{"compound": "MnIrPt6", "space_group": "I4/mmm", "method": "DFT-PBEsol", "magnetic moment [μB/atom]": 0.00}
{"compound": "HgPb4Se5", "space_group": "R-3m", "method": "MACE-MPA-0 (machine-learned potential)", "lowest optical phonon at the zone centre (negative if imaginary) [cm⁻¹]": 14.88}
{"compound": "CoAu2Pd", "space_group": "P4/mmm", "method": "DFT-r2SCAN", "remark": "doubtful: it includes the strain energy of another functional's geometry", "formation energy [eV/atom]": 0.05}
{"compound": "Ta5VCo10", "space_group": "Immm", "system": "biaxially strained by +3% in the (001) plane", "method": "DFT-HSE06", "theoretical band gap [eV]": 0.00}